Simulation summary

According to r2SCAN+U, schafarzikite-type NiSb$_{2}$O$_{4}$ (300 K) has a 50% quantile of the κ$_{L}$-weighted phonon frequency distribution of 46 cm⁻¹ and a 90% quantile of the κ$_{L}$-weighted phonon frequency distribution of 231 cm⁻¹.
At the r²SCAN level, AgPtIrO6 (P-31c) shows an rms atomic displacement of silver per Cartesian direction at 0 K of 0.038 Å, an rms atomic displacement of platinum per Cartesian direction at 0 K of 0.028 Å, an rms atomic displacement of iridium per Cartesian direction at 0 K of 0.028 Å and an rms atomic displacement of oxygen per Cartesian direction at 0 K of 0.055 Å.